An O atom (bonded to 1 Ga and 2 Zn; 3.68 Å from the defect) at interstitial H (charge -1; as a hydroxyl; nearest metals Ga at 2.3 Å, Zn at 2.4 Å, Zn at 2.7 Å, Ga at 2.8 Å and In at 2.9 Å) in low-density a-InGaZnO₄ model with ρ = 5.53 g·cm⁻³ was studied in DFT-r2SCAN (remark: such values missed their lab check; a learned potential made the glass; metals trap two of the electrons, and in HSE06 such forms are almost never as stable as charge +1), where its ¹⁷O quadrupole coupling C_Q (eQV_zz/h) equals 5.59 MHz and its asymmetry parameter η of the electric field gradient tensor equals 0.54.